Computed values

1. α-cristobalite SiO2(101) with 4.9 single silanols per nm², etch step (*O)3Si(CF3) + HCl(g) → (*O)3SiCl + CHF3(g) (HCl replacing CF3), 1.63 nm² cell: HSE06-D3(BJ)//r2SCAN+rVV10 (remark: r2SCAN+rVV10 missed its lab check on barriers) activation barrier relative to the adsorbed reactants 2.79 eV